| Crystal | Space group | System | Theory | Remark | Calculated band gap of the perfect crystal [eV] |
|---|---|---|---|---|---|
| gallium arsenide GaAs | #216 | (111) ISF, ε⊥ = −3% (tension positive), energies as enthalpies at the resulting constant normal stress, period 44 Å | HSE06 on r2SCAN geometries | not checked against measurements | 1.356 |
| BN | #216 | (110) antiphase boundary, after in-plane rigid-body translation from the ideal structure, 3% compressive strain normal to the plane, including work against the constant stress, fault spacing 28 Å | r2SCAN | not checked against measurements | 4.785 |
| gallium nitride GaN | #186 | IDB* inversion domain boundary on (10-10), image separation of 30 Å | HSE06 on r2SCAN geometries | not checked against measurements | 3.214 |
| Si | #227 | (111) coherent twin boundary, 2% in-plane biaxial tension (strain), periodic images 34 Å apart | HSE06 on r2SCAN geometries | not checked against measurements | 1.021 |